crystal & symmetry & theory & cell volume per atom [Å3/atom] \\
\hline
CsAu₂As & No. 227 & DFT (r2SCAN) & 42 \\
Na2Ga2As2O & P-6m2 & DFT (r2SCAN) & 20 \\
MnFeCoB & No. 216 & DFT (r2SCAN) & 9 \\
LaIr3Zn4 & P4/mmm & DFT (PBE) & 19 \\
NiZnGe & F-43m & DFT (r2SCAN) & 15 \\
NaTlSeS₂ & No. 36 & r²SCAN+rVV10 & 24 \\
Cs₂SiH₂Br₄ & No. 123 & r²SCAN+rVV10 & 32 \\
kesterite Cu₂ZnGeS₄ & - & HSEsol & 18 \\